Calculated properties

ZrO2:Lu,Ta (12.5 and 12.5 cat%, respectively) in the monoclinic P21/c phase, fully relaxed, single Zr24Lu4Ta4O64 SQS
functional: r2SCAN+rVV10
⟨Z*⟩ of Lu: 3.87 e
⟨Z*⟩ of Zr: 5.31 e
⟨Z*⟩ of Ta: 6.31 e
⟨Z*⟩ of O: -2.63 e

tetragonal P42/nmc ZrO2 with Lu and Nb substituting 12.5% and 12.5% of the cations, respectively, fully relaxed, single Zr24Lu4Nb4O64 SQS
functional: r2SCAN+rVV10
⟨Z*⟩ of Lu: 4.02 e
⟨Z*⟩ of Zr: 5.47 e
⟨Z*⟩ of Nb: 5.98 e
⟨Z*⟩ of O: -2.68 e

Hf0.5Zr0.5O2 (polar orthorhombic Pca2₁) doped with Lu on 6.25% of the cation sublattice and charge-balanced by vacancies on 1.56% of O sites, (001) film, in-plane biaxial strain -2%, a single quasi-random Hf15Zr15Lu2O63 configuration
functional: r2SCAN+rVV10
⟨Z*⟩ of Lu: 3.87 e
⟨Z*⟩ of Hf: 5.22 e
⟨Z*⟩ of Zr: 5.31 e
⟨Z*⟩ of O: -2.63 e

Lu-doped monoclinic ZrO2 (P21/c) with Lu on 18.8% of cation sites and charge-compensating vacancies on 4.69% of O sites, fully relaxed, single Zr26Lu6O61 SQS
functional: r2SCAN+rVV10
remark: the monoclinic phase is strongly distorted
⟨Z*⟩ of Lu: 3.82 e
⟨Z*⟩ of Zr: 5.20 e
⟨Z*⟩ of O: -2.59 e